DFT results

compound; symmetry; case; functional; remark; result
(010) MgY2HfO6 surface; #14; d_slab = 5.7 Å; HISS; -; calculated direct gap Eg,dir 5.131 eV
Ti3Mo2Zn; #123; -; HSE06 hybrid DFT; -; calculated bandgap energy 0.00 eV
Cs2ZrSe3; #63; -; HISS; -; "calculated largest gap near EF 2.586 eV; calculated occupied-unoccupied gap 2.586 eV"
(100) ScMnRuSi2 surface; #119; d_slab = 3.9 Å; PET-OMat-S (machine-learned potential); -; γ_surf 1.97 J m-2
Hf3TiSe4Te4; #156; point defect V_Te⁰ (site 1 of 4), 36-atom host supercell; r2SCAN+D3(BJ); -; "average outward breathing displacement of the defect's nearest neighbours 0.307 Å; maximum host-atom displacement Δr_max 0.373 Å"
Hf3S3Se2Te; #8; -; r2SCAN+rVV10; -; "lattice constant a 18.76 Å; lattice parameter b 3.625 Å; unit-cell parameter c 6.921 Å; crystallographic density Dx 6.827 g/cm3; mean distance to the closest neighbouring atom 2.595 Å; β (conventional cell) 108.5 degrees"
MnBiS2Cl; Pnma; (010) surface, 7.7 Å film; r2SCAN+rVV10; not the ground state; largest on-site spin moment 4.460 μ_B
BeAg2SnSe4; #121; point defect Cu_Be, 1/4 substitution; r2SCAN meta-GGA; -; calculated occupied-unoccupied gap 0.000 eV
(110) Ni3In4 surface; #12; d_slab = 7.8 Å; DFT (PBEsol); -; work function Φ 4.22 eV
RhSbS3; -; point defect Ir_Rh in a sheet, 1/8 substitution; HSE06 hybrid DFT; -; "calculated largest gap near EF 1.079 eV; calculated occupied-unoccupied gap 1.079 eV"
In3Se; #166; -; SevenNet-l3i5 (machine-learned potential); doubtful: it relaxed to a cell whose proportions differ from the given one's by over 8%; ΔHf -0.22 eV atom⁻¹
SnHg3Se4; Pmn21; (010) surface, 15.0 Å film; HSE06 hybrid DFT; -; "mean distance to the closest neighbouring atom 2.653 Å; film thickness measured between the outermost atomic centers 13.34 Å; shortest interatomic distance d_min 2.608 Å"
Sc14HfTi; Amm2; neutral Sc vacancy (site 7 of 7), 32-atom cell; HSE06 hybrid DFT; -; density of electronic states g(E) within roughly 0.4 eV on either side of the Fermi level 1.183 states/eV per atom
Ca3Cu8Ga3; #2; point defect Y_Ca (15-fold site), 1/6 substitution; HSE06 hybrid DFT; -; ΔE_sub -0.82 eV
Ca2LaTaO6; #148; point defect La_Ca⁰, 30-atom host supercell; HSE06 hybrid DFT; -; "average outward breathing displacement of the defect's nearest neighbours 0.035 Å; maximum host-atom displacement Δr_max 0.312 Å"
(110) BaGaTaO5 surface; #15; d_slab = 10.7 Å; r2SCAN meta-GGA; -; γ_surf 0.69 J m-2